First-principles data

compound & system & theory & remark & result \\
\hline
Y on the Zr sublattice paired with a missing O atom at the 180° ferroelectric domain wall on (010) in polar orthorhombic (Pca2₁) ZrO$_2$ & wall propagation by O passage through the cation plane, tetragonal mode flipped with zero polar-layer shift (local Pbca stacking), total defect charge +1, sites (0, 0, 0) and (0.25, -0.25, 0.25) of the nonpolar prototype cell, 3-fold O site, areal pair density 1/(54 Å²) & PBEsol on r2SCAN+rVV10 geometries & not checked against measurements; the defect's form is only metastable; uncorrected for its images' field, which can attract the wall & barrier for the wall to step through the defect (easier direction) 0.803 eV; barrier for the wall to step through the defect (harder direction) 0.884 eV; highest overall climb for the wall to pass the defect (easier direction) 0.858 eV; highest overall climb for the wall to pass the defect (harder direction) 0.884 eV \\
W dopant on the Hf site at the 180° (010) domain wall in orthorhombic Pca2_1 Hf$_{0.5}$Zr$_{0.5}$O$_2$ & wall propagation with O ions staying in their original cation tetrahedra, tetragonal pattern conserved, in-register polar layers, layer-by-layer cation alternation along the c axis, defect in charge state +2 at (0, 0, 0) of the nonpolar parent phase's cell, 1 defect per 53 Å² of domain wall & PBEsol on r2SCAN+rVV10 geometries & not checked against measurements; the wall slides freely from some places; uncorrected for its images' field, which can attract the wall & barrier for the wall to step through the defect (easier direction) 0.353 eV; barrier for the wall to step through the defect (harder direction) 0.593 eV; highest overall climb for the wall to pass the defect (easier direction) 0.688 eV; highest overall climb for the wall to pass the defect (harder direction) 0.688 eV \\
Al dopant on the Hf site at the 180° (110) domain wall in orthorhombic Pca2_1 Hf$_{0.5}$Zr$_{0.5}$O$_2$ & with the tetragonal pattern reversed and the polar layers in register, cations ordered in planes that alternate along c, charge -1, defect at (0, 0, 0) of the non-polar parent's cell, one defect per 74 Å² of wall, wall moving with oxygen crossing the cation plane & r2SCAN+rVV10 & not checked against measurements; depends on the cell's width; uncorrected for its images' field, which can attract the wall & barrier for the wall to step through the defect (easier direction) 0.237 eV; barrier for the wall to step through the defect (harder direction) 0.405 eV; highest overall climb for the wall to pass the defect (easier direction) 0.403 eV; highest overall climb for the wall to pass the defect (harder direction) 0.405 eV \\
a vacancy of O at the 180° domain wall on (010) in polar orthorhombic (Pca21) HfO2 & with the tetragonal pattern kept and the polar layers in register, charge 0, defect at (0.25, 0.25, 0.25) of the non-polar parent's cell, 4-fold O site, one defect per 53 Å² of wall, wall moving with oxygen staying in its cation tetrahedron & LDA on r2SCAN+rVV10 geometries & not checked against measurements & barrier for the wall to step through the defect (easier direction) 0.178 eV; barrier for the wall to step through the defect (harder direction) 0.248 eV; highest overall climb for the wall to pass the defect (easier direction) 0.265 eV; highest overall climb for the wall to pass the defect (harder direction) 0.267 eV; barrier for the same area of wall without the defect 0.191 eV \\
Be substituting for Ga at the 180° domain wall on (10$\bar{1}$0) in wurtzite GaN & zigzag-type IDB*, defect charge state -1, defect coverage of one per 99 Å² of wall, planar wall displacement & r2SCAN on r2SCAN+rVV10 geometries & not checked against measurements; uncorrected for its images' field, which can attract the wall & barrier for the wall to step through the defect (easier direction) 3.219 eV; barrier for the wall to step through the defect (harder direction) 3.355 eV; highest overall climb for the wall to pass the defect (easier direction) 3.566 eV; highest overall climb for the wall to pass the defect (harder direction) 3.566 eV \\
Sc in place of Al at the 180° domain wall on (10-10) in wurtzite AlN & the zigzag inversion boundary IDB*, at +4% biaxial strain across the polar axis, charge 0, one defect per 94 Å² of wall, wall moving held flat & HSE06 on r2SCAN+rVV10 geometries & not checked against measurements & barrier for the wall to step through the defect (easier direction) 1.846 eV; barrier for the wall to step through the defect (harder direction) 2.024 eV; highest overall climb for the wall to pass the defect (easier direction) 2.138 eV; highest overall climb for the wall to pass the defect (harder direction) 2.145 eV; barrier for the same area of wall without the defect 1.975 eV \\
F in place of O at the 180° domain wall on (010) in polar orthorhombic (Pca21) Hf0.5Zr0.5O2 & with the tetragonal pattern kept and the polar layers in register, cations ordered in planes that alternate along c, charge +1, defect at (0.25, 0.75, 0.25) of the non-polar parent's cell, 3-fold O site, one defect per 53 Å² of wall, wall moving with oxygen staying in its cation tetrahedron & LDA on r2SCAN+rVV10 geometries & not checked against measurements; uncorrected for its images' field, which can attract the wall & barrier for the wall to step through the defect (easier direction) 0.128 eV; barrier for the wall to step through the defect (harder direction) 0.162 eV; highest overall climb for the wall to pass the defect (easier direction) 0.146 eV; highest overall climb for the wall to pass the defect (harder direction) 0.162 eV \\
Te dopant on the Hf site at the 180° (010) domain wall in orthorhombic Pca2_1 Hf$_{0.5}$Zr$_{0.5}$O$_2$ & cations ordered in alternating (001) layers, Pbca-type wall reversing the tetragonal pattern but keeping polar-layer registry, q = 0 defect on the (0, 0, 0) site of the paraelectric parent cell, one per 53 Å² of wall, switching path with O going through the cation plane & r2SCAN+rVV10 & not checked against measurements & barrier for the wall to step through the defect (easier direction) 0.754 eV; barrier for the wall to step through the defect (harder direction) 0.923 eV; highest overall climb for the wall to pass the defect (easier direction) 0.914 eV; highest overall climb for the wall to pass the defect (harder direction) 0.943 eV; barrier for the same area of wall without the defect 0.743 eV \\